We ran PBEsol on RuSi (space group Pm-3m) (in hydrostatic tension) (remark: past the first instability in r2SCAN) and found that its hydrostatic stress σh (tension positive) at 6% average linear strain is 32.0 GPa, its hydrostatic stress σh (tension positive) at 8% average linear strain is 36.9 GPa, its hydrostatic stress σh (tension positive) at 10% average linear strain is 39.9 GPa, its hydrostatic stress σh (tension positive) at 12% average linear strain is 41.5 GPa, its hydrostatic stress σh (tension positive) at 14% average linear strain is 42.1 GPa and its hydrostatic stress σh (tension positive) at 16% average linear strain is 41.9 GPa.
When PtAl2 (space group Fm-3m) (fluorite-type structure, in hydrostatic tension) is calculated with PBEsol, the hydrostatic stress σh (tension positive) at 0.8% average linear strain is 3.16 GPa, the hydrostatic stress σh (tension positive) at 2% average linear strain is 7.22 GPa, the hydrostatic stress σh (tension positive) at 4% average linear strain is 12.5 GPa, the hydrostatic stress σh (tension positive) at 6% average linear strain is 16.3 GPa, the hydrostatic stress σh (tension positive) at 8% average linear strain is 18.9 GPa and the hydrostatic stress σh (tension positive) at 10% average linear strain is 20.5 GPa.